Computed values

* chalcopyrite BeP2Sn, (110) facet, 3.8 Å film: PBEsol EA 4.5 eV
* trigonal ordered AlAs0.5P0.5 (P3m1), (11-20) facet, 5.9 Å film: PBE EA 4.5 eV
* orthorhombic PtSi, (001) facet, 5.9 Å film: PBEsol work function φ 4.8 eV [expt.: PtSi (Pnma): work function = 5.4 eV (300 K)]
* columbite O2Ti, (100) facet, 6.8 Å film: LDA calculated minimum vertical band gap 2.540 eV [expt.: bulk O2Ti (anatase, I41/amd): smallest direct gap = 3.5 eV]